First-principles data

[DFT (r2SCAN)] Ra₂SrOsO₆ (space group I4/m), Os-189 Moessbauer spectrometry: Os Mössbauer isomer shift with respect to the ¹⁸⁹Ir source = -1.08 mm/s
[r2SCAN+SOC] C₁₂H₁₂NO₂P (space group P2₁): band gap Eg including spin-orbit coupling (r2SCAN) = 3.92 eV
[r2SCAN+rVV10] Bi₃SBr₇ (space group P3m1): hull distance = 15 meV/atom, crystal binding energy relative to isolated atoms = 2.67 eV/atom, crystallographic density Dx = 5.52 g/cc, formation energy E_f calculated with spin–orbit coupling (SOC) = -0.657 eV/atom
[DFT (r2SCAN)] Fe₂SbSe₃ (space group Pm): resistivity × MFP, worst axis = 57.6 ×10⁻¹⁶ Ω m²